First-principles data

With ωB97M-V without VV10//ωB97X-D3(BJ), we obtain for gaseous OsOF4 (name: tetrafluorooxoosmium) a dipole moment of 1.93 D. With r2SCAN+rVV10, we obtain for the etch step (*Ge)2(*GeH)SiH + HF(g) → (*Ge)2SiHF + *GeH2 (HF breaking the Si-Ge dimer bond) on Si0.5Ge0.5(100)-(2×1), with one H on each dimer atom (at a site where one Si atom starts bonded to H at 1.49, Ge at 2.38, Ge at 2.39, Ge at 2.44 Å, 1.22 nm² cell) (remark: this method missed its lab check on barriers; one random arrangement of the alloy) an intrinsic barrier from the adsorbed state of 1.45 eV, an ETS relative to the separated reactants of 1.22 eV, a reverse activation barrier, Ea,rev of 2.38 eV and an overall activation barrier (maximum energy increase from any state to a subsequent one) of 1.45 eV. With PBEsol on r2SCAN+rVV10 geometries, we obtain for a free-standing (110) slab of tetragonal (P42/nmc) Hf0.5Zr0.5O2 with 8 cation layers (indexed using lattice parameters 3.6, 3.6 and 5.2 Å, alternating planes of hafnium and zirconium, uptake of 2 H2O per 26 Å² cell on each face) (remark: not checked against measurements) a bulk energy difference ΔE, parent phase minus monoclinic (P21/c) phase of 106.6 meV per cation. With HSE06, we obtain for wurtzite AlN with Mg on 4.17% of the cation sites and V on 2.08% of the cation sites (stress-free, one quasi-random Al45Mg2VN48 cell, single domain) (remark: not checked against measurements) an elastic stiffness constant C11 of 390 GPa, an elastic stiffness constant C12 of 139 GPa, an elastic stiffness constant C13 of 111 GPa, an elastic stiffness constant C33 of 356 GPa and an elastic stiffness constant C44 of 118 GPa.